DFT results

alpha-quartz O2Si (space group P3221); WC (remark: doubtful: it includes the strain energy of another functional's geometry); relative energy vs. the P212121 polymorph -8.88 meV per atom